{"formula": "TaNbPd6", "sg": "P-6m2, no. 187", "xc": "optB88-vdW", "theoretical bandgap energy [eV]": 0.00}
{"formula": "Mg2V2O7", "sg": "P-1", "xc": "HSE06", "theoretical bandgap energy [eV]": 4.22}
{"formula": "Sr2AuAsO6", "sg": "C2/m, no. 12", "case": "+1.5% (010) biaxial strain, out-of-plane dimension fixed", "xc": "HSE06", "theoretical bandgap energy [eV]": 3.17}
{"formula": "CsGeO6Cl", "sg": "P312, no. 149", "xc": "r2SCAN0", "theoretical bandgap energy [eV]": 5.28}
{"formula": "NbSeS", "sg": "Pm, no. 6", "xc": "HSE06+D3(BJ)", "theoretical bandgap energy [eV]": 0.00}
{"formula": "Ge2Sn2Se3Te", "sg": "Amm2, no. 38", "xc": "HSE06", "theoretical bandgap energy [eV]": 0.52}
{"formula": "CS2", "sg": "Pbcn", "xc": "PBEsol", "theoretical bandgap energy [eV]": 2.74}
{"formula": "C18H14O2Se2", "sg": "P-1", "case": "+1.5% biaxial strain in the (010) plane, other dimensions held", "xc": "DD-r2SCANH", "remark": "doubtful: the k-mesh, or the interpolation on it, may be too coarse", "theoretical bandgap energy [eV]": 1.38}
{"formula": "K4NiO4", "sg": "C2/m, no. 12", "case": "AFM, alternating (110) planes", "xc": "HSE06", "theoretical bandgap energy [eV]": 1.56}
{"formula": "Hg2Sn2AsSb3", "sg": "Fmm2, no. 42", "xc": "HSE06", "theoretical bandgap energy [eV]": 0.00}
{"formula": "AgAuZnSiTe4", "sg": "I-4, no. 82", "xc": "HSE06", "theoretical bandgap energy [eV]": 0.63}
{"formula": "C32H16O6", "sg": "P21/c, no. 14", "case": "under an applied pressure of 2 GPa", "xc": "M06-SX", "theoretical bandgap energy [eV]": 1.71}